DFT (PBEsol) run on CuNiSbS3 (space group P212121), -0.5% biaxial strain in the (001) plane (remark: doubtful: the gap is so narrow that the bands may be inverted) finished: mean electron effective mass = 0.39 electron masses
OFR2 run on titanium dichloride (TiCl2) (space group Fmm2, #42), (010)-plane biaxial strain: +1% (remark: doubtful) finished: mean electron effective mass = 1.25 electron masses
DFT (PBEsol) run on Mg2HgZn2Te5 (space group I-4m2, #119) finished: mean electron effective mass = 0.09 electron masses
HSE06 hybrid DFT run on Tl2GeSe3 (space group P-1), -1.5% biaxial strain in the (001) plane finished: mean electron effective mass = 0.38 electron masses
r2SCAN meta-GGA run on Ca5P8 (space group C2/m, #12) finished: mean electron effective mass = 0.49 electron masses
TM run on RaCd2P2 (space group P-3m1, #164) finished: mean electron effective mass = 0.09 electron masses
r2SCAN meta-GGA run on AgAlGeO4 (space group C2) finished: mean electron effective mass = 0.41 electron masses
r2SCAN meta-GGA run on Pb2HfSnO6 (space group P4/mmm, #123) finished: mean electron effective mass = 0.30 electron masses
DFT-LDA run on Ga5Al3Se5S3 (space group P3m1, #156), under an applied pressure of 3 GPa finished: mean electron effective mass = 0.45 electron masses
r2SCAN+D3(BJ) run on C6H6IP (space group P21/m, #11) finished: mean electron effective mass = 1.32 electron masses
PBEsol+D3 run on C6H6Se6 (space group P21/c, #14) finished: mean electron effective mass = 2.03 electron masses
r2SCAN+D3(BJ) run on C3H5N9 (space group P-1, #2), (001)-plane biaxial strain: -1.5% finished: mean electron effective mass = 2.33 electron masses
EV93 run on GeSb4S7 (space group P-3m1) finished: mean electron effective mass = 0.27 electron masses
LAK run on In2Al3As4Sb (space group Imm2, #44) finished: mean electron effective mass = 0.09 electron masses
PBEsol+D3(BJ) run on InS (space group Pnnm), +0.5% uniaxial strain along [001] finished: mean electron effective mass = 0.44 electron masses [expt.: unstrained InS (orthorhombic, Pnnm): electron mass 0.4 m_e]
r2SCAN meta-GGA run on CsOsF6 (space group R-3m), +1% uniaxial strain along [1-100] (remark: doubtful) finished: mean electron effective mass = 5.51 electron masses
DFT-LDA run on CO2 (space group Pnma), at 2 GPa finished: mean electron effective mass = 1.01 electron masses
DFT-LDA run on GeSi5 (space group P-3m1, #164), uniaxially strained by -1% along [0001] (remark: doubtful: the gap is so narrow that the bands may be inverted) finished: mean electron effective mass = 0.27 electron masses
HLE17 run on In2ZrI6 (space group R-3, #148) finished: mean electron effective mass = 1.87 electron masses
DFT (PBEsol) run on Al3GaP4S12Se4 (space group P1, #1), (001)-plane biaxial strain: +1% finished: mean electron effective mass = 0.75 electron masses
DFT-LDA run on Pb3Cd2S5 (space group I4/mmm), -0.75% biaxial strain in the (100) plane finished: mean electron effective mass = 0.23 electron masses
PBEsol+D3 run on CsBe4As3 (space group P4/mmm, #123) finished: mean electron effective mass = 0.34 electron masses
OFR2 run on Mg3TeSe2 (space group Immm), +2% biaxial strain in the (010) plane finished: mean electron effective mass = 0.27 electron masses
rev-vdW-DF2 run on HfSn4S4Se6 (space group P3m1) finished: mean electron effective mass = 0.43 electron masses